{"compound": "dimerized Si(100)-(2×1) with one terminal Si-H bond per dimer atom", "system": "etch step (*Si)2(*SiH)SiH + H(g) → (*Si)(*SiH)SiH2 + *Si (H• breaking the Si-Si back bond; doped with As; As in place of a subsurface Si, two bonds from the site), 1.18 nm² supercell", "method": "r2SCAN+rVV10", "remark": "for very heavy doping, and the dopant's effect is uncertain by about 0.1 eV", "length of the newly formed Si–H bond in the product [Å]": 1.53}
{"compound": "the gas-phase dissociative electron attachment e⁻ + CF2Br → CF2⁻ + Br", "method": "PBE0-D3(BJ)//ωB97X-D3(BJ)", "remark": "not checked against measurements", "thermochemical onset at 0 K [eV]": 1.41}
{"compound": "C(CH3)CH2CH2CHCH ring adsorbed on Ir(211)", "method": "optB88-vdW//rev-vdW-DF2", "remark": "the same calculation in rev-vdW-DF2 missed its lab check", "formation energy (reference species: CH4(g), H2(g)) [eV]": 3.17}
{"compound": "gaseous InMe2(O2CH)", "system": "name: (formato)dimethylindium", "method": "CCSD(T)//ωB97X-D3(BJ)", "remark": "not checked against measurements", "vertical ionization energy [eV]": 9.91, "adiabatic ionisation energy [eV]": 8.89, "adiabatic EA (anion rearranges during geometry optimization) [eV]": 0.37, "vertical detachment energy (VDE) of the structurally rearranged anion [eV]": 1.84}
{"compound": "hydroxylated monoclinic ZrO2(-111), with 4.5 bridging OH per nm²", "system": "reaction [C4H8O]H* + Hf(NMe2)4 → [C4H8O]Hf(NMe2)3* + HNMe2 (Hf(NMe2)4 = tetrakis(dimethylamido)hafnium) at a full inhibitor layer of butanal (bound by butanal + H* → C4H9O*; 3.0 per nm²), less one molecule per cell,, 1.33 nm² cell", "method": "rev-vdW-DF2//r2SCAN+rVV10", "remark": "not checked against measurements; an unconfirmed saddle", "energy of the transition state with respect to the separated reactants [eV]": -0.60, "surface reaction barrier starting from the adsorbed state [eV]": 0.90}
{"compound": "bare TiN(100) versus amorphous SiO2 with 4.1 OH per nm²", "system": "initial uptake of bis(ethylbenzene)molybdenum after the inhibitor butanal (100 Pa; a full layer wherever it stays), precursor at 10 Pa", "method": "transition-state theory on rev-vdW-DF2//r2SCAN+rVV10 (no better than guessing on published processes)", "remark": "this method missed its lab check on sticking probabilities; first steps on ideal surfaces, not a film's selectivity; one patch of a glass that a learned potential made; the limits are for a further step that takes 1 s or no time; the slab has a lower form; this approach missed its lab check on selectivity; uptake on SiO2 is rough; uptake on TiN(100) is rough", "log₁₀ of uptake rate on TiN(100) over SiO2 (lower limit, 150 °C)": -50.8, "log₁₀ of uptake rate on TiN(100) over SiO2 (lower limit, 250 °C)": -41.1, "log₁₀ of uptake rate on TiN(100) over SiO2 (lower limit, 350 °C)": -34.5, "upper limit of the base-10 logarithm of the uptake rate on TiN(100) relative to SiO2 at 150 °C": -48.5, "upper limit of the base-10 logarithm of the uptake rate on TiN(100) relative to SiO2 at 250 °C": -36.6, "upper limit of the base-10 logarithm of the uptake rate on TiN(100) relative to SiO2 at 350 °C": -28.5}
{"compound": "gas-phase dissociative ionization e⁻ + GaMe2(OSiH3) → GaMe(OSiH3)⁺ + CH3 + 2 e⁻", "method": "ωB97M-V//ωB97X-D3(BJ)", "remark": "not checked against measurements", "thermochemical onset at 0 K [eV]": 9.81}
{"compound": "gas-phase reaction MoOBr4 → MoOBr3 + Br", "method": "ωB97M(2)//PBE0-D3(BJ)", "remark": "not checked against measurements", "ΔrH(298 K) [kJ mol⁻¹]": 137.2}
{"compound": "gas-phase reaction Mn(CO)3⁻ → Mn(CO)2⁻ + CO", "method": "ωB97M-V//ωB97X-D3(BJ)", "remark": "not checked against measurements; a ground state's spin is unsure; spin-contaminated", "ΔE of dissociation at 0 K [eV]": 1.28}
{"compound": "InGaZnO4", "space_group": "P2/m", "system": "vacancy of O, Ga and Zn ordered in rows, charge +2, on the O site with 1 Ga at 1.94 Å and 3 In at 2.21 to 2.23 Å, atom: Ga with 4 O at 1.83 to 1.89 Å, 5.1 Å from the defect", "method": "PBEsol ΔSCF on r2SCAN geometries", "remark": "such values missed their lab check, which had only other elements", "Ga 2p XPS chemical shift relative to the defect-free host [eV]": 0.84}
{"compound": "single-layer NbOCl2 with the NbOI2-type structure", "system": "in a form with the cell's two metals shifted opposite ways, on its own relaxed lattice", "method": "r2SCAN+rVV10", "remark": "not checked against measurements", "total energy minus that of the polar form [meV per 8-atom cell]": 4.42}
{"compound": "Li on Ti's site in amorphous Ti42C17N41", "system": "mean over sites", "method": "PBEsol on r2SCAN geometries", "remark": "not checked against measurements; a learned potential made the glass; only 2 sites gave a value; sites were chosen for an easy hop of the host's atom", "binding energy with an adjacent titanium vacancy, positive when binding is favorable [eV]": -0.03, "Em into a neighbouring V_Ti [eV]": 0.37, "relative activation energy for vacancy hopping vs Ti (barrier difference less binding) [eV]": -0.99}